crystal & case & method & remark & result \\
\hline
symmetric Σ5 [001] tilt grain boundary on the (210) plane of CsCl-type NiAl containing Al in place of Ni & solute coverage of 2.73 nm⁻² & r2SCAN + Landauer transport & this method missed its lab check on pure metals' clean boundaries; may not be converged & additional specific resistance due to the solute 0.165 fΩ m²; specific resistance 0.983 fΩ m²; average reflection probability R 50.0 %; areal Landauer conductance 0.5091 ×10¹⁵ S/m² \\
aqueous deprotonation step [Co(OH)₃(H₂O)]⁻ → [Co(OH)₄]²⁻ + H⁺ & - & LC-ωPBE-D3(BJ)/SMD//B3LYP-D4 with no outer waters and a literature proton hydration energy & the same calculation in ωB97M-V/SMD missed its lab check; the method's mean absolute error on like measurements is 4.1 log units & acid dissociation constant (pKa) at 25 °C 18.6 \\